{"compound": "3C-SiC", "system": "Va_{C}-Va_{Si}, 3C polytype, charge +1, spin 3/2, about C3v symmetry, nucleus: Si with 4 C at 1.85 to 1.89 Å, 1.85 Å from the atom with the most spin, mean of 3 alike", "method": "HSE06", "remark": "a state with opposed spins is lower; not HSE06's ground state; the isotropic part lacks core polarization", "Fermi-contact hyperfine coupling a for silicon-29 [MHz]": 11.0, "axial component b of the ²⁹Si hyperfine tensor (A∥ = a + 2b) [MHz]": 0.10}
{"compound": "O at the coincidence interface of Cu(111) with Ru(0001)", "system": "one solute atom per 0.72 nm², matched at 13:12 surface cells, rotated by 16.1°, Ru strained by -2.7% and -2.7%", "method": "RPBE", "remark": "not checked against measurements; an idealized interface, with no sites tried inside the Ru", "lowest segregation energy, referenced to an interstitial site in bulk Cu (negative values favour segregation) [eV]": -0.87}
{"compound": "polar orthorhombic (Pca21) Hf₀.₅Zr₀.₅O₂ with Y on 6.25% of the cation sites and Ta on 6.25% of the cation sites", "system": "(001) film, +2% biaxial strain, one Hf₁₄Zr₁₄Y₂Ta₂O₆₄ SQS", "method": "r2SCAN+rVV10", "remark": "not checked against measurements", "one third of the trace of the static dielectric tensor at fixed strain": 26.2, "low-frequency dielectric constant along the growth direction at constant strain": 26.8, "mean optical dielectric constant": 4.89, "static dielectric tensor component ε11 at fixed strain, with 1 along the long axis a": 21.6, "κ along b (static, fixed strain)": 30.4, "static dielectric constant along the polar c axis at fixed strain": 26.8}
{"compound": "amorphous mixed oxide of indium, gallium and zinc in the atomic proportions 1:3:2", "system": "O atom (bonded to 1 In and 3 Zn; 2.70 Å from the defect) at an O vacancy (charge 0; the missing O was bonded to 1 Ga and 3 Zn; nearest metals Zn at 1.4 Å, Ga at 1.6 Å, Zn at 2.0 Å, Zn at 2.0 Å and Ga at 3.1 Å)", "method": "HSE06 on r2SCAN geometries", "remark": "such values missed their lab check; a learned potential made the glass; the sign means little, as η is near 1", "oxygen-17 quadrupolar coupling C_Q [MHz]": -2.46}
{"compound": "SiH(NMe2)3 adsorbed on bare β-Ga2O3(010)", "system": "coverage 0.73 per nm², reacted: split into SiC4H12N2 (on Ga and O), H (on Ga) and C2H6N (on Ga), 1 Si-H and 1 Si-N bonds opened", "method": "r2SCAN+rVV10", "remark": "not checked against measurements; the surface is metastable, as it has a lower form; other products may be lower", "reactive adsorption energy from the gas (negative if exothermic) [eV]": -3.91}
{"compound": "bixbyite In₂O₃", "space_group": "Ia-3", "system": "W_{In}-Oᵢ, charge +1, on the In site with 6 O at 2.13 to 2.23 Å, atom: O with 1 W at 1.84 Å, 2 In at 2.20 to 2.32 Å and 2 O at 2.32 to 2.39 Å, part of the defect", "method": "r²SCAN", "ground-state Bader charge of O [e]": -1.09, "change in O Bader charge relative to the perfect crystal [e]": 0.20}
{"compound": "amorphous indium zinc oxide with an atomic In:Zn ratio of 1:1", "system": "Zn atom (with a share of the trapped electrons; neighbours O at 1.95, 1.97 and 2.01 Å; nearest metal In at 2.65 Å; 4.96 Å from the defect) at interstitial H (charge -1; as a hydroxyl; nearest metals Zn at 2.3 Å, In at 2.5 Å, In at 2.6 Å, In at 2.8 Å and In at 2.8 Å)", "method": "r2SCAN ΔSCF", "remark": "not checked against measurements; a learned potential made the glass; metals trap two of the electrons, and in HSE06 such forms are almost never as stable as charge +1; includes a lasting rearrangement of the glass; without the cell's charged background, about 0.2 eV higher per unit of positive charge", "Zn 2p core-level binding energy shift relative to the Zn average in the defect-free film [eV]": -0.09}
{"compound": "H₃PO₄-mediated Si–N bond cleavage in the Si(OH)₃-NH₂ cluster model of SiN_x in water", "system": "2 additional explicit water molecules, 1 M etchant, associative mechanism", "method": "LC-ωPBE-D3(BJ)/SMD//B3LYP-D4", "remark": "this method missed its lab check; the change with temperature is unreliable; ωB97M-V's Si-N barriers are far below those from measured etch rates", "log10 of the Eyring rate constant per bond (s⁻¹) at 80 °C and 1 M etchant": 8.2, "log10 of the Eyring rate constant per bond (s⁻¹) at 160 °C and 1 M etchant": 9.2}
{"compound": "amorphous mixed oxide of indium, gallium and zinc in the atomic proportions 2:3:1", "system": "Ga atom (bonded to 4 O; 3.59 Å from the defect) at an O vacancy (charge 0; the missing O was bonded to 1 In and 2 Ga; nearest metals Ga at 1.5 Å, Ga at 1.5 Å, In at 2.3 Å, Ga at 2.7 Å and Ga at 3.5 Å)", "method": "HSE06 on r2SCAN geometries", "remark": "such values missed their lab check; a learned potential made the glass", "NQCC C_Q for Ga-71 [MHz]": 18.8}
{"compound": "TaAs", "space_group": "I4₁md", "system": "free-standing [100] NW (diameter 1.01 nm), 16 atoms per unit cell, composition Ta₈As₈", "method": "r²SCAN", "remark": "this method missed its lab check on elements' work functions; partly reconstructed from the ideal cut", "work function [eV]": 4.31}
{"compound": "a 5-atom Mo cluster on α-cristobalite SiO2(101) with 2.4 OSiMe3 and 2.4 OH per nm²", "system": "lowest heaped or upright form", "method": "r2SCAN+rVV10", "remark": "may include a change of the surface itself; an atom lies within the surface", "shortest Mo-Mo distance in the cluster [angstrom]": 2.20, "shortest interatomic distance to H in the surface [angstrom]": 2.11, "Σq_Bader over the cluster atoms [e]": 0.36, "cluster net spin magnetic moment from Hirshfeld analysis [μ_B]": 0.0, "cluster–support adhesion energy, E_adh (gas-phase cluster fixed in the adsorbed geometry as reference, positive for binding) [eV]": 2.60}
{"compound": "single Cu adatom on freestanding graphene with a trivacancy (V3)", "system": "where the atom settles on the sheet", "method": "r2SCAN+rVV10", "remark": "this method missed its lab check", "distance from the sheet's mid-plane [angstrom]": 0.00}
{"compound": "HfZrO₄", "space_group": "Pc", "system": "Va_{Hf}-Va_{O}, polar orthorhombic phase, Hf and Zr in alternate (001) planes, charge -1, spin 1/2, on the O site with 2 Hf and 1 Zr at a mean 2.11 Å, about C1 symmetry, nucleus: O with 1 Hf at 2.09 Å and 2 Zr at 2.10 to 2.12 Å, 2.72 Å from the atom with the most spin", "method": "r2SCAN on HSE06 geometries", "remark": "this charge is never the stable one", "¹⁷O nuclear quadrupole coupling e²Qq/h [MHz]": 1.28, "atomic spin population (Voronoi partitioning) [electrons]": 0.022}
{"compound": "Lu₂Au", "space_group": "Pnma", "system": "r2SCAN-optimized geometry with lattice parameters b < a < c", "method": "r2SCAN + Boltzmann transport with a constant mean free path", "remark": "not checked against measurements", "transverse ordinary magnetoresistance Δρ/ρ0 (three-axis mean, B × mean free path = 100 T·nm) [%]": 3.4, "transverse ordinary magnetoresistance Δρ/ρ0 (three-axis mean, B × mean free path = 1000 T·nm) [%]": 71, "three-axis-averaged longitudinal orbital magnetoresistance at Bλ = 100 T·nm [%]": 1.8, "three-axis-averaged longitudinal orbital magnetoresistance at Bλ = 1000 T·nm [%]": 26}
{"compound": "SF₆/m-HfO₂(-111), hydroxylated (terminal OH: 2.3 nm⁻², bridging OH: 2.3 nm⁻², H₂O: 2.3 nm⁻²)", "system": "non-dissociative adsorption, θ = 0.76 nm⁻²", "method": "r2SCAN+rVV10", "slab deformation energy [eV]": 0.01, "adsorbate deformation energy [eV]": 0.01, "adsorbate-surface interaction energy relative to the deformed fragments [eV]": -0.40, "E_ads,nl (nonlocal dispersion part of the adsorption energy) [eV]": -0.29}
{"compound": "chlorine substituting for oxygen in amorphous indium gallium oxide with In:Ga = 1:1", "system": "O site, first coordination shell in the undefected structure: 3 Ga at 1.85, 1.88, 2.04 Å", "method": "HISS", "remark": "a learned potential made the glass; not checked against measurements; one site in one model; the ion has left its site, so it's more like an interstitial near a neutral vacancy; includes a lasting rearrangement of the glass", "(1-/1+) defect level below the bottom of the conduction band [eV]": -0.65}
{"compound": "GaN with 4.17% cation-site Sc doping in the layered-hexagonal (h-BN-type) phase, layers held planar", "system": "relaxed lattice parameters and positions (zero stress), one Ga₄₆Sc₂N₄₈ SQS, no configurational averaging", "method": "LDA", "remark": "the same calculation in HSE06 missed its lab check", "calculated bandgap energy (counting any defect levels) [eV]": 1.72}
{"compound": "the gas-phase dissociation SiMe3Et⁺ → SiMe3 + C2H5⁺", "method": "ωB97M-V//ωB97X-D3(BJ)", "remark": "not checked against measurements", "dissociation energy D_0 [eV]": 3.03}
{"compound": "cyclo[C(CH2CH3)(SiCl)CHCHCHCH] adsorbed on Si-terminated IrSi(011) (axes b < a < c)", "method": "rev-vdW-DF2", "remark": "this method missed its lab check", "E_f (vs. CH₄(g), SiH₄(g), HCl(g), H₂(g)) [eV]": 3.73}
{"compound": "TaPtTe5", "space_group": "Cmcm", "system": "r2SCAN structure, axes a < b < c", "method": "r2SCAN + Boltzmann transport with a constant relaxation time", "remark": "this method missed its lab check on Hall coefficients for a constant mean free path; without dispersion, so weakly bound layers or chains may lie too far apart; so anisotropic that a polycrystal's value can lie far from the mean; numerically unsure, as it hardly conducts in one direction", "initial slope dρ_H/dB of the ordinary Hall resistivity for B ∥ a at 295 K (negative if electron-like) [×10⁻¹⁰ m³/C]": 24.9, "ordinary Hall coefficient R0 at 295 K in a weak field parallel to b (negative for electron-like carriers) [×10⁻¹⁰ m³/C]": 4.58, "initial slope dρ_H/dB of the ordinary Hall resistivity at 295 K for B ∥ c (negative if electron-like) [×10⁻¹⁰ m³/C]": 2.83, "ordinary ⟨RH⟩ (295 K, B → 0, orientation average) [×10⁻¹⁰ m³/C]": 10.8}
{"compound": "dipolar dissociation (DD) channel e⁻ + SiHClBr → Br⁻ + [SiHCl]⁺ + e⁻ (gas phase)", "method": "ωB97M-V//ωB97X-D3(BJ)", "remark": "not checked against measurements", "thermochemical reaction threshold ΔE(0 K) [eV]": 8.37}
{"compound": "gas-phase ion-pair formation e⁻ + MgHEt → MgEt⁺ + H⁻ + e⁻", "method": "CCSD(T)//ωB97X-D3(BJ)", "remark": "not checked against measurements", "thermochemical reaction threshold ΔE(0 K) [eV]": 8.62}
{"compound": "SiO₂/strained-Si₀.₇₅Ge₀.₂₅(001) (in-plane lattice constant of Si)", "system": "Si atom (bonded to 3 O at 1.64 to 1.65 Å and 1 Si at 2.62 Å; 1.3 Å from the defect's centre; 3.1 Å into the amorphous SiO2 from the interface) at an O vacancy (charge 0; 3.0 Å into the amorphous SiO2 from the interface) in a stack", "method": "PBEsol ΔSCF on HSE06 geometries", "remark": "atoms' shifts narrowly missed their lab check; one small model of the interface; the alloy is an ordered stand-in; a final state kept from drawing electrons into an empty level; the frozen core made Si's shifts 12% too large in test molecules; includes this model's interface dipole", "ΔBE(Si 2p) vs. the interior average of defect-free Si₀.₇₅Ge₀.₂₅ [eV]": 3.41, "initial-state part of ΔEB(Si 2p) w.r.t. the mean EB of interior sites in Si₀.₇₅Ge₀.₂₅ with the defect absent [eV]": 1.75, "total Si 2p BE shift minus its initial-state part (ref. mean line inside defect-free Si₀.₇₅Ge₀.₂₅) [eV]": 1.66}
{"compound": "BH₃* dissociation into BH₂* + H* on the Rh(111) surface at an acac coverage of 1.3 nm⁻²", "system": "1.57 nm² cell, acac: acetylacetonate", "method": "harmonic transition-state theory on rev-vdW-DF2", "remark": "this method missed its lab check on clean surfaces' barriers; a bond is so stretched that an adsorbate may be little more than its pieces", "log10 of the reverse rate coefficient in s⁻¹ per surface site at 300 °C, for unit coverages of the reacting species": 11.0}
{"compound": "single Ru adatom on the Mo_0.75In_0.25 top layer of Mo(110)", "method": "r2SCAN+rVV10", "remark": "not checked against measurements; the added element's arrangement is assumed", "adatom migration barrier for hopping in the most favourable direction [eV]": 1.556, "Ea for exchange with a surface atom [eV]": 1.909}
{"compound": "W (110), bare", "system": "reaction WCl5 → WCl4* + Cl* at a full inhibitor layer of acetic acid (bound by AcOH → C2H3O2* + ½ H2; 7.4 per nm²), less one molecule per cell,, 10 Pa gas pressure, 1.48 nm² cell", "method": "transition-state theory on rev-vdW-DF2//r2SCAN+rVV10", "remark": "not checked against measurements; each molecule is taken to wait as the bound ion; the adsorbed precursor is ionized, so this holds only at about one per cell; the inhibitors move aside, over an unknown barrier; with estimated vibrations", "base-10 logarithm of the unimolecular rate constant from the adsorbed state in s⁻¹ at 400 °C": -3.2}
{"compound": "gas-phase reaction Mo(NEt2)5 → Mo(NEt2)4 + NEt2", "method": "ωB97M(2)//PBE0-D3(BJ)", "remark": "not checked against measurements", "bond strength as the dissociation enthalpy at T = 298 K [kJ mol⁻¹]": 108.2}
{"compound": "isolated neutral Ne–Pd atom pair", "system": "lowest state found, referenced to the free atoms", "method": "scalar-relativistic MP2", "remark": "not checked against measurements", "interatomic potential at 0.25 Å [eV]": 5284.3, "interatomic potential at 0.3 Å [eV]": 3445.6, "interatomic potential at 0.35 Å [eV]": 2371.3, "interatomic potential at 0.4 Å [eV]": 1702.5, "interatomic potential at 0.45 Å [eV]": 1243.8, "interatomic potential at 0.5 Å [eV]": 908.9}
{"compound": "antipolar o-ZrO₂ (100) film (Pbca, freestanding, 6 cation layers thick)", "system": "1 adsorbed NH₃ per face per 27 Å² surface unit cell, indices based on a 10.1 × 5.3 × 5.1 Å unit cell", "method": "r2SCAN+rVV10", "remark": "not checked against measurements", "avg. cation Bader charge, cation layer no. 1 from surface, avg. of both faces [e]": 2.60, "avg. cation Bader charge, cation layer no. 2 from surface, avg. of both faces [e]": 2.67, "avg. cation Bader charge, cation layer no. 3 from surface, avg. of both faces [e]": 2.68}
{"compound": "hydroxylated α-Al₂O₃(0001) with 15.3 bridging OH/nm²", "system": "reaction O-H* + O-MoF5* → (O)2MoF4* + HF (later ligand exchange; following O-H* + MoF6 → O-MoF5* + HF; the grafted Mo is bonded to one O of the surface), slab model with a 1.37 nm² lateral cell", "method": "rev-vdW-DF2//r2SCAN+rVV10", "remark": "not checked against measurements", "reaction energy ΔEr to the isolated products [eV]": 1.11, "reaction energy to the separated products at the best site found [eV]": 0.58, "energy of reaction to the adsorbed products (desorption not included) [eV]": 0.48, "energy cost of desorbing the gaseous product from the surface [eV]": 0.63}
{"compound": "isolated neutral B–La atom pair", "system": "for the lowest-energy unrestricted determinant found", "method": "scalar-relativistic Hartree-Fock", "remark": "unlike r2SCAN's", "number of unpaired electrons (nα − nβ) at r = 0.15 Å": 0.00, "number of unpaired electrons (nα − nβ) at r = 0.7 Å": 2, "number of unpaired electrons (nα − nβ) at r = 1.8 Å": 2, "number of unpaired electrons (nα − nβ) at r = 2 Å": 4}
{"compound": "amorphous InGaZnO4 of low density (4.75 g/cm³)", "system": "O atom (bonded to 1 Ga and 2 Zn; 3.46 Å from the defect) at an O vacancy (charge 0; the missing O was bonded to 2 In and 1 Zn; nearest metals Zn at 1.6 Å, In at 1.9 Å, In at 2.5 Å, Ga at 3.0 Å and Ga at 3.5 Å)", "method": "r²SCAN", "remark": "not checked against measurements; a learned potential made the glass; with the core hole its sign may differ", "initial-state O 1s core-level binding energy shift relative to the O average in the defect-free film [eV]": -0.29, "initial-state chemical shift of the O 1s XPS binding energy from the same atom's defect-free value [eV]": -0.18}